## isolated system of one neutral molybdenum atom and one neutral thallium atom, lowest electronic state located, positive if the negative end points away from Tl
scalar-relativistic r2SCAN results
dipole moment at a separation of 0.9 Å: -4.49 D
dipole moment at a separation of 1 Å: -4.80 D
dipole moment at a separation of 1.1 Å: -5.19 D
dipole moment at a separation of 1.2 Å: -5.37 D
dipole moment at a separation of 1.3 Å: -4.63 D
dipole moment at a separation of 1.4 Å: -5.60 D

## gaseous TiCl3(dmae), dmae: 2-dimethylaminoethoxo
PBE0-D3(BJ) results
μ: 6.88 D
highest occupied molecular orbital eigenvalue, ε<sub>HOMO</sub>: -8.22 eV
calculated E<sub>gap</sub> (HOMO-LUMO): 5.48 eV
zero-point vibrational energy: 396.2 kJ/mol
molar entropy under standard conditions of pressure, 298 K: 473 J/(mol K)
ω of the strongest IR band (harmonic): 1138 cm^-1

## isolated system of one neutral sodium atom and one neutral gallium atom, lowest electronic state located, positive if the negative end points away from Ga
scalar-relativistic r2SCAN results
dipole moment at a separation of 0.15 Å: -6.21 D
dipole moment at a separation of 0.2 Å: -5.85 D
dipole moment at a separation of 0.25 Å: -3.90 D
dipole moment at a separation of 0.3 Å: -3.17 D
dipole moment at a separation of 0.35 Å: -2.17 D
dipole moment at a separation of 0.4 Å: -0.37 D

## gaseous IrCl(NH2), name: amidochloroiridium
ωB97M-V without VV10//ωB97X-D3(BJ) results
remark: a ground state's spin is unsure
dipole moment μ: 3.76 D